crystal; space group; theory; bulk modulus K [GPa]
HgZnGa3As3Se2; P1; r²SCAN; 64
tetragonal LaAgOSe; P4/nmm; r²SCAN; 74
BiInO4; P2/c; r²SCAN; 146
tetragonal Hf4Zr2TiN8; I4/mmm; r²SCAN; 256
Ba3Tb2O6; P42/mnm; r²SCAN; 87
monoclinic CuMgBeAlS4; P2_1; r²SCAN; 80
monoclinic PoTeO4; P2_1/c; r²SCAN+rVV10; 67
tetragonal Sc15As8; P-4m2; r²SCAN; 89
cubic Mo26Au; Im-3m; r²SCAN; 266
orthorhombic AuTaS3; Cmcm; r²SCAN; 103
orthorhombic LuZrN2; Pmma; GGA-PBEsol; 225
tetragonal Cs3In2AlTe6; I4/mcm; r²SCAN+rVV10; 20
monoclinic Au4Zn; C2/m; r²SCAN; 142
tetragonal Hf3Co34Ga33; P4/m; r²SCAN; 175
ThTiN2; Pmmn; r²SCAN; 213
rhombohedral Nd3AsSe3; R3c; r²SCAN+rVV10; 74